Calculations on the (11-20) surface plane of CoNi3 (space group P-6m2) (3.7 Å thick) with PBEsol yield a N(E) within ~0.2 eV of EF of 1.703 states/eV per atom, a spin polarisation in the vicinity of the Fermi level of -80.07 % and a largest local spin magnetic moment μ_spin of 1.973 Bohr magnetons. Calculations on the (10-10) surface plane of Au3Cu2Zn3 (space group P-62m) (6.0 Å thick) with r²SCAN+SOC (remark: doubtful) yield a N(E) within ~0.2 eV of EF of 0.368 states/eV per atom. With PBEsol, we obtain for the (1 0 0) surface plane of MgLaZn2In (space group I-4m2) (6.6 Å thick) (remark: doubtful) a N(E) within ~0.2 eV of EF of 0.866 states/eV per atom. With PBEsol, we obtain for YPt2In (space group P21/m) (remark: doubtful) a N(E) within ~0.2 eV of EF of 0.516 states/eV per atom. Calculations on the (001) surface of Rh5NiIn6 (space group P2/m) (13.7 Å film) with HSEsol yield a N(E) within ~0.2 eV of EF of 0.302 states/eV per atom. Calculations on the (1 0 0) surface plane of Rh5Ge3 (space group Pbam) (10.8 Å thick) with PBEsol yield a N(E) within ~0.2 eV of EF of 0.684 states/eV per atom. With vdW-DF2, we obtain for NbVMn2 (space group P4/mmm) a N(E) within ~0.2 eV of EF of 0.403 states/eV per atom. Calculations on the (0 1 0) surface plane of Zr2Ti2C3 (space group C2/m) (6.5 Å thick) with HSE06 yield a N(E) within ~0.2 eV of EF of 0.405 states/eV per atom.